{"compound": "pair of neutral I and Ta atoms in vacuum", "system": "collision: head-on, energy: CM frame, electronic state: lowest found", "method": "scalar-relativistic ωB97M-V", "remark": "not checked against measurements; lacks spin-orbit coupling, which matters here", "turning-point distance for a collision energy of 1 eV [angstrom]": 2.060, "turning-point distance for a collision energy of 3 eV [angstrom]": 1.974, "turning-point distance for a collision energy of 10 eV [angstrom]": 1.799, "turning-point distance for a collision energy of 30 eV [angstrom]": 1.570, "turning-point distance for a collision energy of 100 eV [angstrom]": 1.273, "turning-point distance for a collision energy of 300 eV [angstrom]": 1.003}